1. the reaction RhCl(CO)2* → Rh(CO)2* + Cl* on Rh(111) precovered with 9.9 O per nm², 1.01 nm² cell: rev-vdW-DF2 (remark: this method puts whole depositions too far uphill; the layer rearranges into a higher form than its reference, and a lower one may exist; the search may have missed a lower arrangement of the layer) reaction energy at infinite separation of the adsorbed species 0.54 eV
2. amorphous WO3 surface bearing 4.1 OH groups per square nanometer, a model of the native oxide on W metal, reaction O-[C3H9Si]* + Hf(NMe2)4 → O-Hf(NMe2)3* + [C3H9Si]NMe2 (Hf(NMe2)4 = tetrakis(dimethylamido)hafnium) at a full inhibitor layer of (dimethylamino)trimethylsilane (bound by SiMe3(NMe2) + H* → SiC3H9* + C2H7N; 2.7 per nm²), less one molecule per cell,, 1.46 nm² supercell: HSE06-D3(BJ)//r2SCAN+rVV10 (remark: not checked against measurements; one patch of a glass that a learned potential made) E(adsorbed products) − E(separated reactants) 0.17 eV, reaction energy from the separated reactants to the separated products -0.75 eV
3. CH3CH2CHCH2(ads) → CH3CHCHCH2(ads) + H(ads) on the Ru(10-11) surface: optB88-vdW//rev-vdW-DF2 (remark: not checked against measurements) reaction energy at infinite separation of the adsorbed species -0.49 eV
4. amorphous Ta2O5 with 4.7 OH per nm², reaction O-H* + Ru(acac)2(CO)2 → O-Ru(acac)(CO)2* + Hacac (Ru(acac)2(CO)2 = bis(acetylacetonato)dicarbonylruthenium), 1.27 nm² cell: rev-vdW-DF2//r2SCAN+rVV10 (remark: not checked against measurements; one patch of a glass that a learned potential made; the slab has a lower form) E(adsorbed products) − E(separated reactants) -0.32 eV, reaction energy from the separated reactants to the separated products -0.32 eV, gaseous product desorption energy 0.00 eV
5. dissociation of cyclo[CH2CH2CHCHCH]* into CpH* and H* on the Mo(321) surface: r2SCAN+rVV10//rev-vdW-DF2 (remark: not checked against measurements) reaction energy at infinite separation of the adsorbed species -0.54 eV
6. the reaction Al(CH3)3* + TiCl4* → Al(CH3)3Cl* + TiCl3* on Al-terminated Al3Ti(110): optB88-vdW//rev-vdW-DF2 (remark: this method puts whole depositions too far uphill) reaction energy at infinite separation of the adsorbed species 0.54 eV
7. bare W(110), reaction Si(OH)(OtBu)3 → C12H27O4Si* + H* (by C-H scission; Si(OH)(OtBu)3 = tris(tert-butoxy)(hydroxy)silane), 1.13 nm² cell: rev-vdW-DF2//r2SCAN+rVV10 (remark: not checked against measurements) E(adsorbed products) − E(separated reactants) -2.09 eV
8. Al(N(CH3)2)* decomposition to Al* and N(CH3)2* on aluminum-terminated RuAl(100): r2SCAN+rVV10//rev-vdW-DF2 (remark: this method puts whole depositions too far uphill) reaction energy at infinite separation of the adsorbed species 0.58 eV
9. HBr* → Br* + H* on the Si-terminated C49-TiSi2(021) surface (a < c < b): RPBE//rev-vdW-DF2 (remark: not checked against measurements) reaction energy at infinite separation of the adsorbed species -1.42 eV
10. hydrogenated amorphous silicon nitride (SiN:H) with 20% H (modelled as Si44N62H26), reaction Si-N + CH3OH → Si-OCH3 + H-N of one molecule with one Si-N bond, at one 1.76 Å bond picked as typical, with the attacked Si bonded to 4 N, and the leaving N to 1 H and 2 Si at angles of 103° and 121° to the bond: r2SCAN+rVV10 (remark: this method missed its lab check on reaction energies; the glass is a bond-switching model; the attacked bond doesn't fully break) reaction energy ΔE referenced to the isolated molecule and the bare glass, negative if favorable 1.83 eV
11. Si(100)-(2×1), with one Cl on each dimer atom, reaction Si2H6 → SiH2(SiH3)* + H* (opening one of the surface's Si-Si bonds), 1.18 nm² cell: r2SCAN+rVV10 (remark: not checked against measurements) E(adsorbed products) − E(separated reactants) 0.65 eV
12. the reaction SiICH2CHCH2* → CH2CHCH2* + SiI* on Si-terminated NiSi2(111): r2SCAN+rVV10//rev-vdW-DF2 (remark: not checked against measurements) reaction energy at infinite separation of the adsorbed species 0.44 eV
13. amorphous HfO2 with 6.7 OH/nm², reaction C4H4N* + H2O → pyrrole + OH* at a full inhibitor layer of pyrrole (bound by pyrrole + OH* → C4H4N* + H2O; 3.3 per nm²), 1.19 nm² supercell: HSE06-D3(BJ)//r2SCAN+rVV10 (remark: r2SCAN+rVV10 missed its lab check on layers' densities and losses; one patch of a glass that a learned potential made) E(adsorbed products) − E(separated reactants) -1.25 eV, reaction energy from the separated reactants to the separated products -0.21 eV, gaseous product desorption energy 1.04 eV
14. Pt(111), with a quarter layer of O in fcc hollows (2×2), reaction RuCp2 → C10H9Ru* + H* (dissociative adsorption), 1.07 nm² surface cell: RPBE//r2SCAN+rVV10 (remark: not checked against measurements; its electronic state is in doubt) ΔE_rxn from the separated reactants to the product 0.90 eV, E(product, best site found) − E(separated reactants) 0.52 eV
15. the reaction SiHCl2* → SiHCl* + Cl* on Co/Si-terminated CoSi(100): optB88-vdW//rev-vdW-DF2 (remark: not checked against measurements) reaction energy at infinite separation of the adsorbed species 0.11 eV
16. amidinate-to-amidine conversion on Co(0001) (iPr-amd* + CH3OH* → HiPr-amd* + CH3O*), HiPr-amd: N,N'-diisopropylacetamidine, iPr-amd: N,N'-diisopropylacetamidinate: RPBE//rev-vdW-DF2 (remark: not checked against measurements) reaction energy at infinite separation of the adsorbed species 0.03 eV